DFT results

When Cd substituting for Au in AuCuIn2Te4 (I-4) (1 in 5) is calculated with r²SCAN, the lattice constant a is 6.360 Å, the lattice constant c is 12.75 Å, the mean distance from the doped site to its 4 nearest neighbours is 2.841 Å and the change in volume per atom is 1.482 %. When a neutral V_Cu center (next to 3 Ag and 9 Cu) in Ag5Cu4 (P-3m1, #164) (36-atom host supercell) is calculated with PBEsol, the density of states within about 0.4 eV of the Fermi level is 0.289 states/eV per atom. We ran r²SCAN on AuInBi (C2/m) and found that its density of states within about 0.4 eV of the Fermi level is 0.359 states/eV per atom. We ran PBEsol on the (001) face of BiSO3F (P2_1/m, #11) (12.9 Å thick) and found that its mean distance to the nearest neighbour is 1.780 Å, its distance between the film's outermost nuclei is 12.07 Å and its shortest distance between two atoms is 1.458 Å. We ran PBEsol on WPt2Ni2 (C2/m) and found that its density of states within about 0.2 eV of the Fermi level is 0.775 states/eV per atom. When Mn2IrAl (F-43m, #216) is calculated with PBEsol (remark: doubtful), the volume is 12 Å³ per atom. When PdSiS3 (C2/m) is calculated with TASK, the hole mass (harmonic mean over directions) is 1.630 m_e and the median energy of the optical transitions is 5.838 eV. When the (001) face of Ti3Rh (Cmcm, #63) (17.5 Å thick) is calculated with HSE06, the calculated band gap is 0.0 eV. We ran PBEsol+DMFT on Mo5Ir4Rh (P4/mmm, #123) and found that its largest lasting moment of a d shell in the paramagnet is 0.100 μB, its largest instantaneous moment of a d shell is 1.766 μB and its mass enhancement of the quasiparticles is 1.085. We ran r²SCAN+D3(BJ)-ATM on the (10-10) face of Mg5Bi (R32, #155) (8.0 Å thick) and found that its density of states within about 0.2 eV of the Fermi level is 0.403 states/eV per atom. When an Au_Zn center in ZnIn2SnAs4 (I-42m, #121) (1 of 4 replaced) is calculated with r²SCAN+SOC (remark: doubtful: it includes the strain energy of another functional's geometry), the substitution energy is 1.3 eV. We ran PBEsol on the (100) face of Cu2InAlS4 (I-42m, #121) (10.8 Å thick) and found that its ionization energy is 4.8 eV.